When hexagonal W₂SSe₃ (space group P6̄m2) is calculated with GFN1-xTB (tight binding), the energy relative to the P3m1 order is 2.333 meV/atom.
When YScInN3 (space group P-3m1) (P-3m1 order with 33% unlike pairs) is calculated with LDA (remark: doubtful: it includes the strain energy of another functional's geometry), the energy relative to the P3m1 order is 0.553 meV/atom.
We ran LDA on trigonal HfTiNbN₃ (space group P3̄m1) (P3̄m1 chemical order, 33% hetero-pairs) (remark: doubtful: it includes the strain energy of another functional's geometry) and found that its energy relative to the P3m1 order is -0.894 meV/atom.
We ran HSE06 on trigonal Sn₂SSe₃ (space group P3̄m1) (P3̄m1 chemical order, 12% hetero-pairs) (remark: doubtful: it includes the strain energy of another functional's geometry) and found that its energy relative to the P3m1 order is 0.207 meV/atom.
When trigonal TiW₃Al₂C₂ (space group P3̄m1) (P3̄m1 chemical order, 0% hetero-pairs) is calculated with MACE-MPA-0 (machine-learned potential), the energy relative to the P3m1 order is 32.00 meV/atom.
We ran LDA on hexagonal V₂S₃Se (space group P6̄m2) (P6̄m2 chemical order, 15% hetero-pairs) (remark: doubtful: it includes the strain energy of another functional's geometry) and found that its energy relative to the P3m1 order is 7.474 meV/atom.
When hexagonal MoSSe (space group P6̄m2) is calculated with PBE+D3(BJ), the energy relative to the P3m1 order is 2.250 meV/atom.
We ran r2SCAN on hexagonal NbWMoC₃ (space group P6̄m2) (P6̄m2 chemical order, 14% hetero-pairs) (remark: doubtful: it includes the strain energy of another functional's geometry) and found that its energy relative to the P3m1 order is 3.447 meV/atom.
When trigonal In₄Se₃S (space group P3̄m1) (P3̄m1 chemical order, 17% hetero-pairs) is calculated with r2SCAN+D3(BJ) (remark: doubtful: it includes the strain energy of another functional's geometry), the energy relative to the P3m1 order is 0.024 meV/atom.
We ran PET-MAD-S 1.6+D3(BJ) (machine-learned potential) on trigonal Ga₄Te₃Se (space group P3̄m1) (P3̄m1 chemical order, 0% hetero-pairs) and found that its energy relative to the P3m1 order is 0.884 meV/atom.
When trigonal Sn₃S₂Se₄ (space group P3̄m1) (P3̄m1 chemical order, 33% hetero-pairs) is calculated with PBE+D3(BJ), the energy relative to the P3m1 order is 0.358 meV/atom.
When trigonal Mo₂S₃Se (space group P3̄m1) (P3̄m1 chemical order, 5% hetero-pairs) is calculated with PBE+D3(BJ), the energy relative to the P3m1 order is 1.295 meV/atom.
We ran PBE on orthorhombic In₂AsSb (space group Pmn2₁) and found that its energy relative to the P3m1 order is -6.516 meV/atom.